Relaxed structures from a DFT study of the aqueous cleavage of the Ga-N bond of Ga(OH)2(H2O)-NHGa(OH)2(H2O) (a cluster model of GaN) by H3PO4; 3 further explicit waters

They can include metastable forms and fragments. Learned potentials proposed many of the starting structures.

The products' complex (2 Ga, 18 H, 1 N, 13 O and 1 P atoms, singlet), relaxed in B3LYP-D4 in a continuum of water:
35
pbc="F F F"
O -0.525 2.163 -1.46
Ga 1.048 1.398 -2.117
O 2.23 2.423 -0.729
O 1.911 2.187 -3.543
N 1.949 -0.238 -1.401
Ga -1.26 -1.115 0.283
O -1.405 -1.439 -1.542
O -2.042 0.747 0.089
O -2.464 -1.684 1.579
O -0.659 1.524 2.168
P 0.609 0.71 1.999
O 1.86 1.482 1.647
O 0.937 -0.059 3.368
O 0.373 -0.43 0.939
O -1.059 -1.747 3.893
O -0.159 0.091 -3.208
O -0.271 -3.03 0.49
H -0.331 2.901 -0.864
H 2.083 3.382 -0.72
H -1.514 1.263 -0.611
H 1.553 1.877 -4.387
H 2.953 -0.085 -1.274
H -1.156 -2.348 -1.766
H 2.074 2.097 0.226
H -3.189 -1.048 1.677
H -1.627 -1.724 3.073
H -1.711 1.176 0.936
H 1.832 -1.052 -2.01
H 0.196 -0.684 3.629
H 1.537 -0.464 -0.477
H -1.635 -1.444 4.612
H -0.817 0.559 -3.747
H -0.69 -0.512 -2.575
H 0.24 -3.081 1.315
H -0.871 -3.794 0.51
